Calculated properties

| Crystal | Space group | System | Theory | Phonon cutoff energy [meV] |
|---|---|---|---|---|
| potassium graphite (KC8) | - | - | r2SCAN | 190 |
| SrAu4Cd2 | I4/mmm, #139 | - | r2SCAN | 23 |
| NiRh4Zn5 | P4/mmm, #123 | - | r2SCAN | 32 |
| YRhGa | Pnma, #62 | - | r2SCAN | 26 |
| LaAuAl3 | I4mm, #107 | - | PBEsol + spin-orbit coupling | 44 |
| hcp Zr | - | - | r2SCAN | 26 |
| Ni2SbTe2 | P6_3/mmc, #194 | - | PBEsol + spin-orbit coupling | 28 |
| BaRuIrGe2 | I-4m2, #119 | - | PBEsol + spin-orbit coupling | 34 |
| Heusler Ni2TiGa | Fm-3m | - | r2SCAN | 34 |
| Sc3Se2S2 | C2/m, #12 | - | r2SCAN | 40 |
| berndtite (SnS2) | P-3m1, #164 | hole carriers | PBEsol on HSE06 bands + spin-orbit coupling | 43 |
| BaZn2Sn2 | P4/nmm, #129 | - | r2SCAN | 23 |